DFT results

r2SCAN+rVV10 gives C12H20Cl2N2O2Pd (P21) an electron effective mass of 17.00 m_e.

r2SCAN+U predicts that Fe(TeO3)F (P21/c) has an electron effective mass of 13.00 m_e.

r2SCAN+rVV10 gives Cs2CuCl3F (Immm) an electron effective mass of 1.50 m_e.

DFT-r2SCAN predicts that zirconium diselenide (P21/m) has an electron effective mass of 0.43 m_e.

DFT-r2SCAN gives YNbPd2Sn2 (Pmn21) an electron effective mass of 0.78 m_e.

DFT-r2SCAN gives KScHBP2O9 (P-1) an electron effective mass of 30.00 m_e.

DFT-r2SCAN gives barium hexafluorostannate (Cmme) an electron effective mass of 0.72 m_e.

DFT-r2SCAN predicts that ordered Rb1.5Na0.5CO3 (P-3m1) has an electron effective mass of 0.58 m_e.

r2SCAN+U+rVV10 predicts that Cs3CrBr6 (P21/c) has an electron effective mass of 3.30 m_e.

r2SCAN+rVV10 predicts that C6H6As2Cl4N2 (P-1) has an electron effective mass of 1.50 m_e.

DFT-r2SCAN gives Ba4GaIr2O10 (Cmc21) an electron effective mass of 21.00 m_e.

r2SCAN+rVV10 gives K2PbGeCl6 (R3) an electron effective mass of 1.10 m_e.